[r²SCAN+rVV10] monoclinic Mn(SCN)2 (manganese(II) thiocyanate) [C2/m, no. 12]: shear modulus of elasticity = 11.4 GPa, Young's modulus = 29.2 GPa, ν = 0.28, density = 2.33 g/cc, hydrostatic bulk modulus = 19.1 GPa, universal anisotropy factor AU = 4.0
[r2SCAN] trigonal CdO (cadmium oxide) [P3m1, no. 156]: shear modulus of elasticity = 16.3 GPa, Young's modulus = 46.5 GPa, ν = 0.43, density = 6.54 g/cc, hydrostatic bulk modulus = 106 GPa, universal anisotropy factor AU = 0.10 [experimental value: CdO (Fm-3m): bulk modulus 140 GPa; CdO (rock-salt, Fm-3m): density 8.15 g/cm³]
[r2SCAN] hexagonal HoRe2 [P63/mmc, no. 194]: shear modulus of elasticity = 56.4 GPa, Young's modulus = 156 GPa, ν = 0.38, density = 16.2 g/cc, hydrostatic bulk modulus = 219 GPa, universal anisotropy factor AU = 0.46
[r2SCAN] monoclinic Ba2Rh2Zn3 [C2/m, no. 12]: shear modulus of elasticity = 22.1 GPa, Young's modulus = 59.1 GPa, ν = 0.34, density = 7.08 g/cc, hydrostatic bulk modulus = 58.9 GPa, universal anisotropy factor AU = 1.7
[r²SCAN+rVV10] tetragonal As2SiSr [I-42d, no. 122]: shear modulus of elasticity = 23.1 GPa, Young's modulus = 60.5 GPa, ν = 0.31, density = 4.40 g/cc, hydrostatic bulk modulus = 46.4 GPa, universal anisotropy factor AU = 0.92
[r2SCAN] tetragonal CuGa4Y2Zn3 [P-4m2, no. 115]: shear modulus of elasticity = 44.1 GPa, Young's modulus = 114 GPa, ν = 0.29, density = 6.74 g/cc, hydrostatic bulk modulus = 89.7 GPa, universal anisotropy factor AU = 0.36
[r2SCAN] hexagonal MnSn [P63/mmc, no. 194]: shear modulus of elasticity = 30.4 GPa, Young's modulus = 79.2 GPa, ν = 0.30, density = 6.94 g/cc, hydrostatic bulk modulus = 65.9 GPa, universal anisotropy factor AU = 3.2
[r²SCAN+U] cubic CrCu6O8 [Pm-3, no. 200]: shear modulus of elasticity = 43.5 GPa, Young's modulus = 120 GPa, ν = 0.38, density = 5.95 g/cc, hydrostatic bulk modulus = 170 GPa, universal anisotropy factor AU = 6.8
[r²SCAN+U] orthorhombic Ba4FeO8Ru [Cmmm, no. 65]: shear modulus of elasticity = 51.5 GPa, Young's modulus = 133 GPa, ν = 0.29, density = 6.40 g/cc, hydrostatic bulk modulus = 108 GPa, universal anisotropy factor AU = 0.20
[r2SCAN] tetragonal CIn2Zr6 [P4/mmm, no. 123]: shear modulus of elasticity = 62.6 GPa, Young's modulus = 158 GPa, ν = 0.26, density = 7.07 g/cc, hydrostatic bulk modulus = 111 GPa, universal anisotropy factor AU = 0.21
[r2SCAN] orthorhombic Ir3Rh2V3 [Immm, no. 71]: shear modulus of elasticity = 132 GPa, Young's modulus = 343 GPa, ν = 0.30, density = 14.2 g/cc, hydrostatic bulk modulus = 282 GPa, universal anisotropy factor AU = 0.87
[r²SCAN+rVV10] CaPO3F·2H2O [P-1]: shear modulus of elasticity = 19.8 GPa, Young's modulus = 52.1 GPa, ν = 0.31, density = 2.44 g/cc, hydrostatic bulk modulus = 43.7 GPa, universal anisotropy factor AU = 1.6